Computed values

| crystal | case | method | remark | result |
|---|---|---|---|---|
| single gas-phase pair of neutral F and Mn atoms | lowest-energy state found, with respect to the isolated atoms | scalar-relativistic MP2 | not checked against measurements | potential energy of interaction with the atoms 0.9 Å apart 48.25 eV; potential energy of interaction with the atoms 1 Å apart 29.26 eV; potential energy of interaction with the atoms 1.1 Å apart 16.84 eV; potential energy of interaction with the atoms 1.2 Å apart 8.102 eV; potential energy of interaction with the atoms 1.3 Å apart 2.753 eV; potential energy of interaction with the atoms 1.4 Å apart -0.488 eV |
| single gas-phase pair of neutral P and Y atoms | lowest-energy state found, with respect to the isolated atoms | scalar-relativistic LDA | not checked against measurements | potential energy of interaction with the atoms 0.2 Å apart 10767.7 eV; potential energy of interaction with the atoms 0.25 Å apart 6601.6 eV; potential energy of interaction with the atoms 0.3 Å apart 4299.4 eV; potential energy of interaction with the atoms 0.35 Å apart 2960.9 eV; potential energy of interaction with the atoms 0.4 Å apart 2134.2 eV; potential energy of interaction with the atoms 0.45 Å apart 1567.7 eV |
| an isolated pair of neutral Ca and Bi atoms | lowest electronic state found, relative to the separate atoms | scalar-relativistic ωB97M-V | not checked against measurements; lacks spin-orbit coupling, which matters here | potential energy of interaction with the atoms 1.8 Å apart 10.77 eV; potential energy of interaction with the atoms 2 Å apart 4.986 eV; potential energy of interaction with the atoms 2.2 Å apart 2.070 eV; potential energy of interaction with the atoms 2.4 Å apart 0.486 eV; potential energy of interaction with the atoms 2.6 Å apart -0.354 eV |
| single gas-phase pair of neutral Si and Nb atoms | lowest-energy state found, with respect to the isolated atoms | scalar-relativistic CCSD(T) | not checked against measurements | potential energy of interaction with the atoms 0.6 Å apart 629.2 eV; potential energy of interaction with the atoms 0.7 Å apart 385.9 eV; potential energy of interaction with the atoms 0.8 Å apart 250.8 eV; potential energy of interaction with the atoms 0.9 Å apart 165.4 eV; potential energy of interaction with the atoms 1 Å apart 107.3 eV; potential energy of interaction with the atoms 1.1 Å apart 68.59 eV |
| single gas-phase pair of neutral Ne and Ca atoms | lowest-energy state found, with respect to the isolated atoms | scalar-relativistic Hartree-Fock | not checked against measurements | potential energy of interaction with the atoms 2.6 Å apart 0.387 eV; potential energy of interaction with the atoms 2.8 Å apart 0.292 eV; potential energy of interaction with the atoms 3 Å apart 0.219 eV; potential energy of interaction with the atoms 3.25 Å apart 0.149 eV; potential energy of interaction with the atoms 3.5 Å apart 0.098 eV |
| single gas-phase pair of neutral Y and Re atoms | lowest-energy state found, with respect to the isolated atoms | scalar-relativistic ωB97M-V | not checked against measurements | potential energy of interaction with the atoms 0.35 Å apart 9870.6 eV; potential energy of interaction with the atoms 0.4 Å apart 6782.9 eV; potential energy of interaction with the atoms 0.45 Å apart 4767.8 eV; potential energy of interaction with the atoms 0.5 Å apart 3372.2 eV; potential energy of interaction with the atoms 0.6 Å apart 1776.4 eV; potential energy of interaction with the atoms 0.7 Å apart 1014.7 eV |
| single gas-phase pair of neutral F and Lu atoms | lowest-energy state found, with respect to the isolated atoms | scalar-relativistic MP2 | not checked against measurements | potential energy of interaction with the atoms 0.2 Å apart 10041.2 eV; potential energy of interaction with the atoms 0.25 Å apart 6131.8 eV; potential energy of interaction with the atoms 0.3 Å apart 3971.2 eV; potential energy of interaction with the atoms 0.35 Å apart 2640.0 eV; potential energy of interaction with the atoms 0.4 Å apart 1807.5 eV; potential energy of interaction with the atoms 0.45 Å apart 1276.5 eV |
| an isolated pair of neutral Br and Tl atoms | lowest electronic state found, relative to the separate atoms | scalar-relativistic LDA | not checked against measurements | potential energy of interaction with the atoms 0.35 Å apart 9678.1 eV; potential energy of interaction with the atoms 0.4 Å apart 6683.8 eV; potential energy of interaction with the atoms 0.45 Å apart 4713.0 eV; potential energy of interaction with the atoms 0.5 Å apart 3353.8 eV; potential energy of interaction with the atoms 0.6 Å apart 1799.1 eV; potential energy of interaction with the atoms 0.7 Å apart 1045.0 eV |
| single gas-phase pair of neutral Ag and Re atoms | lowest-energy state found, with respect to the isolated atoms | scalar-relativistic ωB97M-V | not checked against measurements | potential energy of interaction with the atoms 0.4 Å apart 7889.4 eV; potential energy of interaction with the atoms 0.45 Å apart 5449.6 eV; potential energy of interaction with the atoms 0.5 Å apart 3862.3 eV; potential energy of interaction with the atoms 0.6 Å apart 2093.8 eV; potential energy of interaction with the atoms 0.7 Å apart 1199.4 eV; potential energy of interaction with the atoms 0.8 Å apart 699.7 eV |
| single gas-phase pair of neutral W and Pt atoms | lowest-energy state found, with respect to the isolated atoms | scalar-relativistic PBE0 | not checked against measurements | potential energy of interaction with the atoms 0.45 Å apart 7594.2 eV; potential energy of interaction with the atoms 0.5 Å apart 5333.6 eV; potential energy of interaction with the atoms 0.6 Å apart 2697.9 eV; potential energy of interaction with the atoms 0.7 Å apart 1476.1 eV; potential energy of interaction with the atoms 0.8 Å apart 842.7 eV; potential energy of interaction with the atoms 0.9 Å apart 494.7 eV |
| single gas-phase pair of neutral Co and Y atoms | lowest-energy state found, with respect to the isolated atoms | scalar-relativistic r²SCAN | not checked against measurements; r2SCAN's free Co atom has a configuration that isn't the lowest in CCSD(T) | potential energy of interaction with the atoms 0.9 Å apart 166.8 eV; potential energy of interaction with the atoms 1 Å apart 97.33 eV; potential energy of interaction with the atoms 1.1 Å apart 57.02 eV; potential energy of interaction with the atoms 1.2 Å apart 32.64 eV; potential energy of interaction with the atoms 1.3 Å apart 17.66 eV; potential energy of interaction with the atoms 1.4 Å apart 8.563 eV |
| single gas-phase pair of neutral Rh and Ba atoms | lowest-energy state found, with respect to the isolated atoms | scalar-relativistic r²SCAN | not checked against measurements | potential energy of interaction with the atoms 1.4 Å apart 36.11 eV; potential energy of interaction with the atoms 1.5 Å apart 20.47 eV; potential energy of interaction with the atoms 1.6 Å apart 10.54 eV; potential energy of interaction with the atoms 1.8 Å apart 0.434 eV; potential energy of interaction with the atoms 2 Å apart -3.043 eV; potential energy of interaction with the atoms 2.2 Å apart -3.761 eV |
| single gas-phase pair of neutral Li and N atoms | lowest-energy state found, with respect to the isolated atoms | scalar-relativistic r²SCAN | not checked against measurements | potential energy of interaction with the atoms 1.2 Å apart 2.018 eV; potential energy of interaction with the atoms 1.3 Å apart 0.439 eV; potential energy of interaction with the atoms 1.4 Å apart -0.526 eV; potential energy of interaction with the atoms 1.5 Å apart -1.075 eV |
| an isolated pair of neutral Ga and Zr atoms | lowest electronic state found, relative to the separate atoms | scalar-relativistic ωB97M-V | not checked against measurements | potential energy of interaction with the atoms 1.3 Å apart 39.78 eV; potential energy of interaction with the atoms 1.4 Å apart 26.28 eV; potential energy of interaction with the atoms 1.5 Å apart 17.36 eV; potential energy of interaction with the atoms 1.6 Å apart 11.20 eV; potential energy of interaction with the atoms 1.8 Å apart 4.257 eV; potential energy of interaction with the atoms 2 Å apart 1.149 eV |
| single gas-phase pair of neutral Mo and Sb atoms | lowest-energy state found, with respect to the isolated atoms | scalar-relativistic PBE0 | not checked against measurements | potential energy of interaction with the atoms 0.35 Å apart 8399.3 eV; potential energy of interaction with the atoms 0.4 Å apart 5762.5 eV; potential energy of interaction with the atoms 0.45 Å apart 4132.5 eV; potential energy of interaction with the atoms 0.5 Å apart 3069.5 eV; potential energy of interaction with the atoms 0.6 Å apart 1766.1 eV; potential energy of interaction with the atoms 0.7 Å apart 1024.0 eV |
| single gas-phase pair of neutral Si and Rh atoms | lowest-energy state found, with respect to the isolated atoms | scalar-relativistic Hartree-Fock | not checked against measurements | potential energy of interaction with the atoms 0.2 Å apart 11313.8 eV; potential energy of interaction with the atoms 0.25 Å apart 6934.0 eV; potential energy of interaction with the atoms 0.3 Å apart 4560.9 eV; potential energy of interaction with the atoms 0.35 Å apart 3180.1 eV; potential energy of interaction with the atoms 0.4 Å apart 2263.4 eV; potential energy of interaction with the atoms 0.45 Å apart 1617.4 eV |
| single gas-phase pair of neutral Cs and Tl atoms | lowest-energy state found, with respect to the isolated atoms | scalar-relativistic MP2 | not checked against measurements; lacks spin-orbit coupling, which matters here | potential energy of interaction with the atoms 1.2 Å apart 165.4 eV; potential energy of interaction with the atoms 1.3 Å apart 111.5 eV; potential energy of interaction with the atoms 1.4 Å apart 76.54 eV; potential energy of interaction with the atoms 1.5 Å apart 53.27 eV; potential energy of interaction with the atoms 1.6 Å apart 37.48 eV; potential energy of interaction with the atoms 1.8 Å apart 18.99 eV |
| single gas-phase pair of neutral Cr and Os atoms | lowest-energy state found, with respect to the isolated atoms | scalar-relativistic MP2 | not checked against measurements; lacks spin-orbit coupling, which matters here; far from CCSD(T), as second order isn't enough | potential energy of interaction with the atoms 1.2 Å apart 37.91 eV; potential energy of interaction with the atoms 1.3 Å apart 18.32 eV |
| single gas-phase pair of neutral K and Ba atoms | lowest-energy state found, with respect to the isolated atoms | scalar-relativistic r²SCAN | not checked against measurements | potential energy of interaction with the atoms 2 Å apart 7.765 eV; potential energy of interaction with the atoms 2.2 Å apart 4.302 eV; potential energy of interaction with the atoms 2.4 Å apart 2.446 eV; potential energy of interaction with the atoms 2.6 Å apart 1.436 eV; potential energy of interaction with the atoms 2.8 Å apart 0.848 eV; potential energy of interaction with the atoms 3 Å apart 0.473 eV |
| an isolated pair of neutral Ge and Xe atoms | lowest electronic state found, relative to the separate atoms | scalar-relativistic CCSD(T) | not checked against measurements | potential energy of interaction with the atoms 2.2 Å apart 2.293 eV; potential energy of interaction with the atoms 2.4 Å apart 0.991 eV; potential energy of interaction with the atoms 2.6 Å apart 0.366 eV; potential energy of interaction with the atoms 2.8 Å apart 0.079 eV; potential energy of interaction with the atoms 3 Å apart -0.042 eV |
| single gas-phase pair of neutral Ca and Ru atoms | lowest-energy state found, with respect to the isolated atoms | scalar-relativistic ωB97M-V | not checked against measurements | potential energy of interaction with the atoms 2 Å apart -0.423 eV |
| single gas-phase pair of neutral Ga and Sn atoms | lowest-energy state found, with respect to the isolated atoms | scalar-relativistic Hartree-Fock | not checked against measurements | potential energy of interaction with the atoms 0.3 Å apart 9498.6 eV; potential energy of interaction with the atoms 0.35 Å apart 6374.2 eV; potential energy of interaction with the atoms 0.4 Å apart 4489.9 eV; potential energy of interaction with the atoms 0.45 Å apart 3197.2 eV; potential energy of interaction with the atoms 0.5 Å apart 2273.7 eV; potential energy of interaction with the atoms 0.6 Å apart 1237.5 eV |
| an isolated pair of neutral Na and Kr atoms | lowest electronic state found, relative to the separate atoms | scalar-relativistic r²SCAN | not checked against measurements | potential energy of interaction with the atoms 1.1 Å apart 53.65 eV; potential energy of interaction with the atoms 1.2 Å apart 38.66 eV; potential energy of interaction with the atoms 1.3 Å apart 27.96 eV; potential energy of interaction with the atoms 1.4 Å apart 20.08 eV; potential energy of interaction with the atoms 1.5 Å apart 14.29 eV; potential energy of interaction with the atoms 1.6 Å apart 10.08 eV |
| single gas-phase pair of neutral Rb and Rh atoms | lowest-energy state found, with respect to the isolated atoms | scalar-relativistic MP2 | not checked against measurements; less sure, as one determinant describes the pair poorly | potential energy of interaction with the atoms 2.2 Å apart -0.637 eV |